Simulation summary

## AlGaSb2 (C2/m, monoclinic), +2% (001) biaxial strain, out-of-plane dimension fixed
PBE results
calculated electronic band gap: 0.00 eV